Calculated properties

α-cristobalite SiO2(101) with 4.9 single silanols per nm², O atom (in Cl3HOTa; bonded to H and Ta; accepting an H bond from O) of the adsorbed product of the step O-TaCl4* + H2O → O-TaCl3(OH)* + HCl (earlier: TaCl5 binds at O-H and loses Cl as HCl), coverage 0.61 per nm² by r2SCAN ΔSCF on r2SCAN+rVV10 geometries (remark: its lab check passed, but had no case like this; the product may have lower forms) -> core-level O 1s binding energy (from the vacuum level of the adsorbate-free surface, calibrated to one measured line) 538.27 eV, core-level O 1s binding-energy shift (relative to the substrate's own line) 0.30 eV, initial-state part of the O 1s shift (relative to the substrate's own line) 0.76 eV, final-state (screening) part of the O 1s shift (relative to the substrate's own line) -0.46 eV
amorphous In-Ga-Zn-O (In:Ga:Zn = 3:1:1), O atom (bonded to 3 In; to 3 In and 1 Zn without the defect; 2.49 Å from the defect) at an O vacancy (charge +2; the missing O was bonded to 2 In and 1 Ga; nearest metals Ga at 1.9 Å, In at 2.2 Å, In at 2.2 Å, In at 3.4 Å and In at 3.8 Å) by r²SCAN (remark: such values missed their lab check; a learned potential made the glass; includes a lasting rearrangement of the glass) -> quadrupole coupling C_Q of ¹⁷O -2.96 MHz, field-gradient asymmetry η 0.61